PBEsol predicts that CsRbZn2P2 (space group P-3m1) has an effective mass of electrons of 0.36 m₀.
PBEsol gives SrCa3Ag (space group Pm-3m) a lowest ω_opt(Γ) (< 0 if imaginary) of 31.71 1/cm, a λep of 0.129 and an average distance an electron travels between collisions at 300 K of 16.02 nm.
r²SCAN+D3(BJ) predicts that 3R-NbS2 (space group R3m) (-0.5% biaxial strain in the (0001) plane) has a perpendicular strain ε⊥ along the (0001) normal of 0.128 %.
SevenNet-0 (machine-learned potential) predicts that ScNaTe2 (space group R3m) (remark: without LO-TO splitting) has a maximum zone-center phonon frequency (no LO-TO splitting) of 202 1/cm.